Computed values

PET-OMat-S (machine-learned potential) gives monoclinic CdSn2Se2Te in #15 (C2 ordering, 56% unlike pairs) an isotropic aggregate VS of 1.748 km s⁻¹ and a θD^el of 189.3 K.

MACE-MPA-0 (machine-learned potential) predicts that MgCdZn2O4 in Pm has an E_form of -1.7 eV per atom.